Calculated properties

Compound, Space group, Case, Functional, Specific surface energy [J/m^2]
monoclinic calcium tantalum oxide Ca2Ta2O7, C2/m, "(110) surface plane, 16.3 Å thick", HSE06, 0.76